{"compound": "am-InGaZnO4", "system": "Ga atom (bonded to 5 O; 3.29 Å from the defect) at interstitial H (charge +1; as a hydroxyl; nearest metals Zn at 2.2 Å, Ga at 2.3 Å, In at 2.4 Å, In at 2.6 Å and Zn at 2.7 Å)", "method": "r2SCAN", "remark": "not checked against measurements; a learned potential made the glass; without the cell's charged background, about 0.2 eV higher per unit of positive charge; with the core hole its sign may differ", "Ga 1s XPS binding energy shift (initial-state approximation) referenced to the mean of all Ga sites in the defect-free film [eV]": 0.50, "initial-state contribution to the Ga 1s binding energy shift, referenced to the same atom with no defect present [eV]": 0.07}